Simulation summary

Compound & Symmetry & System & Method & Remark & Result \\
\hline
hydroxylated monoclinic ZrO$_2$ ($\bar{1}$11) surface with a bridging OH density of 4.5 nm⁻² & - & reaction O-H* + HfCl4 → O-HfCl3* + HCl at a full inhibitor layer of butylphosphonic acid (bound by BuPO3H2 + OH* → PC4H10O3* + H2O; 4.5 per nm²), 1.33 nm² surface unit cell, gas-phase pressure of 10 Pa & transition-state theory on rev-vdW-DF2//r²SCAN+rVV10 & not checked against measurements; from a constrained structure, not a true saddle; the reference layer relaxed to a lower form; with estimated vibrations & log10 k$_{fwd}$ (k$_{fwd}$ in s⁻¹, adsorbed reactant) at 250 °C -32.9 \\
bilayer SnSe$_2$ with parallel AbC AbC stacking & - & stacking listed bottom to top, anions in uppercase & LDA & not checked against measurements & distance from the top atomic plane of the lower layer to the bottom atomic plane of the upper layer 2.708 angstrom; interlayer shear mode of rigid layers 22.1 1/cm; layer-breathing phonon frequency with the layers treated as rigid 29.2 1/cm \\
Si(100)-(2×1) surface with one NH$_2$ and one H per dimer (all NH$_2$ on the same side of the dimer row) & - & etch step (*Si)2(*SiH)Si(NH2) + HF(g) + H2O(g) → (*Si)2(*SiH)SiF + H2O(g) + NH3(g) (HF replacing NH2, with H2O as the proton's relay), cell area 1.18 nm² & rev-vdW-DF2//r²SCAN+rVV10 & r2SCAN+rVV10 missed its lab check on barriers & E$_a$ (from the adsorbed state) 0.48 eV; transition-state energy relative to the separated reactants -0.88 eV; activation energy of the reverse reaction starting from the adsorbed products 0.61 eV; overall barrier height (greatest energy of any state above any preceding one, desorption steps included) 0.71 eV \\
H_i defect in amorphous In-Ga-Zn oxide, cation ratio In:Ga:Zn = 5:1:3 & - & mean over sites, E$_F$ = E$_{CBM}$, vs. ½H$_2$ & HSE06 (relaxed in HSE06) & a learned potential made the glass; not checked against measurements & energy of formation for charge state +1 -1.00 eV; formation energy of the defect with charge -1 (non-hydride configurations excluded at charge -1) 1.37 eV \\
amorphous indium gallium zinc oxide with an atomic ratio of In:Ga:Zn = 1:2:1 & - & Ga atom (bonded to 4 O; 2.84 Å from the defect) at interstitial H (charge -1; as a hydroxyl; nearest metals Ga at 2.3 Å, Zn at 2.3 Å, In at 2.6 Å, Ga at 2.8 Å and Ga at 3.0 Å) & r2SCAN & such values missed their lab check; a learned potential made the glass; it may ionize in a larger cell; metals trap two of the electrons, and in HSE06 such forms are almost never as stable as charge +1 & nuclear quadrupole coupling constant C_Q of ⁷¹Ga -18.0 MHz; quadrupolar asymmetry parameter η$_Q$ 0.46 \\
gas-phase dissociation MgCpH⁺ → MgCp + H⁺ & - & - & ωB97M-V//ωB97X-D3(BJ) & not checked against measurements & dissociation energy (T = 0 K) 8.10 eV \\
interstitial Zn in amorphous BN with sp²-hybridized bonding & - & charge: 0, configurational average over supercells & r²SCAN+rVV10 on r²SCAN geometries & not checked against measurements; the glass is a bond-switching model; an electronic state is unsure; may be too low, as a lower state was found & energy barrier to migrate 10 Å from the most stable site 3.13 eV \\
neon–strontium neutral-atom pair in isolation & - & lowest electronic state found, unrestricted calculation & scalar-relativistic r²SCAN & - & ⟨S**2⟩ at r = 3 Å 0.00; ⟨S**2⟩ at r = 3.25 Å 0.00; ⟨S**2⟩ at r = 3.5 Å 0.00 \\
F-terminated α-quartz SiO$_2$(0001) (9.7 F/nm²) & - & etch step (*O)2SiF2 + HF(g) + HF(g) → (*O)SiF3 + *OH + HF(g) (HF breaking the Si-O back bond, with a second HF as the proton's relay), cell area 1.44 nm² & r²SCAN+rVV10 & - & ZPE correction to E$_a$ (adsorbed state → TS) -0.06 eV; ZPE correction to E$_{TS}$ (referenced to the separated reactants) 0.08 eV; E$_{coads}$(with ZPE) − E$_{coads}$(without ZPE) for both molecules before reaction 0.14 eV; zero-point energy correction to the reaction energy from separated reactants to separated products 0.09 eV \\
Cu$_2$O(100) with bridging OH at an areal density of 5.6/nm², standing in for copper's native oxide & - & reaction O-H* + MoF6 → O-MoF5* + HF, 1.43 nm² surface unit cell, gas-phase pressure of 10 Pa & transition-state theory on HSE06-D3(BJ)//r²SCAN+rVV10 & not checked against measurements; a structure isn't fully relaxed; its electronic state is in doubt & −k$_B$ d ln k$_{des}$/d(1/T) of the gaseous product at 250 °C 0.51 eV; log10(k$_{des}$/s⁻¹) of the gaseous product at 250 °C 10.0 \\
SiI$_3$CH$_3$(a) → CH$_3$(a) + SiI$_3$(a) at the Si-terminated MoSi$_2$(112) surface, tetragonal polymorph & - & - & r²SCAN+rVV10//rev-vdW-DF2 & the same calculation in rev-vdW-DF2 missed its lab check; the surface itself rearranges; only an estimate, as no saddle converged; further bonds break past the saddle & forward barrier E$_a$,fwd, referenced to the adsorbed reactant 0.40 eV; transition-state level on the energy profile, with the gas-phase reactant as zero -0.39 eV \\
Si$_2$Cl$_6$ on amorphous Al$_2$O$_3$ bearing 7.2 nm⁻² F & - & coverage 0.90 × 10¹⁴ cm⁻², molecular state & rev-vdW-DF2//r²SCAN+rVV10 & not checked against measurements; one small patch, and a learned potential made the glass; the surface is metastable, as it has a lower form & adsorption energy (negative if bound) -0.65 eV \\
amorphous indium gallium zinc oxide with an atomic ratio of In:Ga:Zn = 1:3:6 & - & O atom (bonded to 1 Ga and 3 Zn; 3.78 Å from the defect) at interstitial H (charge -1; as H on metal; nearest metals Ga at 1.6 Å, Zn at 2.1 Å, In at 2.7 Å, Zn at 3.2 Å and Ga at 3.3 Å) & r2SCAN & such values missed their lab check; a learned potential made the glass; usually not the lowest form at this charge; includes a lasting rearrangement of the glass & C_Q(¹⁷O) 3.51 MHz; quadrupolar asymmetry parameter η$_Q$ 0.29 \\
bare ruthenium(0001) & - & (ethylcyclopentadienyl)(pyrrolyl)ruthenium adsorbed on a full inhibitor layer of aniline (bound by aniline → C6H6N* + ½ H2; 1.9 per nm²), less one molecule per cell,, surface cell area 1.57 nm² & transition-state theory on r²SCAN+rVV10 & not checked against measurements; with estimated vibrations & Arrhenius activation energy of molecular desorption at 250 °C 3.67 eV; log10 of the pre-exponential factor for molecular desorption in s⁻¹ at 250 °C 18.1; log10 of the rate coefficient for molecular desorption in s⁻¹ at 150 °C -25.7; log10 of the rate coefficient for molecular desorption in s⁻¹ at 250 °C -17.3; log10 of the rate coefficient for molecular desorption in s⁻¹ at 350 °C -11.6 \\
the gas-phase dissociative ionization e⁻ + WClBr → WCl⁺ + Br + 2 e⁻ & - & - & PBE0-D3(BJ)//ωB97X-D3(BJ) & not checked against measurements; a ground state's spin is unsure & thermochemical threshold at 0 K 11.86 eV \\
gaseous NbCl5(OH2)⁻ & - & doublet, anion of: aquapentachloroniobium & ωB97X-D3(BJ) & - & Hirshfeld charge of the niobium atom 0.54 e; min. signed Hirshfeld charge on one Cl atom -0.38 e; maximum Hirshfeld atomic charge q$_{max}$(Cl) -0.27 e; Hirshfeld charge on the aqua ligand 0.10 e; Hirshfeld spin population ρ$_{spin}$(Nb) 0.81; minimum Hirshfeld spin population on any Cl atom 0.01 \\
the gas-phase dissociative electron attachment e⁻ + SnCl2 → SnCl + Cl⁻ & - & - & B2GP-PLYP-D3(BJ)//ωB97X-D3(BJ) & not checked against measurements & thermochemical threshold at 0 K 0.40 eV \\
(0001) face of β-Si$_3$N$_4$ bearing 6.0 NH$_2$ and 6.0 NH per 100 Å² & - & reaction N-H* + SiMe3(NHSiMe3) → N-SiMe2(NHSiMe3)* + CH4 (first ligand exchange), cell area 1.50 nm² & HSE06-D3(BJ)//r²SCAN+rVV10 & r2SCAN+rVV10 missed its lab check on barriers & activation energy E$_a$ measured from the adsorbed state 2.33 eV; transition-state energy relative to the separated reactants 1.62 eV; reverse barrier height measured from the adsorbed product state 3.24 eV; overall kinetic barrier (largest E$_{later}$ − E$_{earlier}$ over all pairs of states, counting desorption) 2.33 eV \\
gaseous GaCl2(NC4H8)⁻ & - & doublet, anion of: dichloro(pyrrolidino)gallium & ωB97X-D3(BJ) & - & zero-point vibrational energy (ZPVE) 3.291 eV \\
tin on gallium's site with extra hydrogen near the interface of amorphous SiO$_2$ on amorphous InGaZnO$_4$, model 2 & - & 2.5 Å into the a-InGaZnO$_4$ from interface 1 & r2SCAN & one site in one model; includes a wider rearrangement of the stack; not checked against measurements & binding energy of H relative to interstitial H at 5.0 Å into the amorphous InGaZnO$_4$, positive for bound, E$_F$ at the a-InGaZnO$_4$ VBM -0.18 eV; E$_{bind}$ (> 0 if bound) relative to interstitial H 5.0 Å into amorphous InGaZnO$_4$, E$_F$ at mid-gap (a-InGaZnO$_4$) -0.18 eV; binding energy relative to interstitial H 5.0 Å into amorphous InGaZnO$_4$, bound positive, Fermi level at the amorphous InGaZnO$_4$ conduction band edge -0.18 eV \\
As_B in free-standing monolayer h-BN & - & - & dielectric-dependent range-separated hybrid r²SCAN & - & lowest-energy charge state for a mid-gap Fermi level 0.00 e; maximum stable charge state 1 e; most negative stable charge state 0.00 e \\
the Ni adatom on Ni/Si-terminated fluorite NiSi2(110) & - & ideal cut & RPBE + transition-state theory with r²SCAN vibrations & the same calculation in r2SCAN missed its lab check on pure metals' adatoms; a lower path may exist; this ideal face wouldn't be stable in equilibrium & log10[D$_d$ (cm²/s)] across [$\bar{1}$10] at T = 300 °C -13.6 \\
NbSi2 & P6222 & W on Nb's site & PBEsol + defect scattering theory & not checked against measurements & average residual resistivity per at.% over crystal directions, dilute limit 9.61 μΩ cm per at.% \\
wurtzite-type AlN with lutetium substituted on 16.7% of the cation sites & - & σ = 0, Al$_{40}$Lu$_8$N$_{48}$ SQS (one configuration), lowest path found for P reversal of 48 f.u., no constraint on the path & r2SCAN & not checked against measurements & switching barrier E$_b$ 73.6 meV per formula unit \\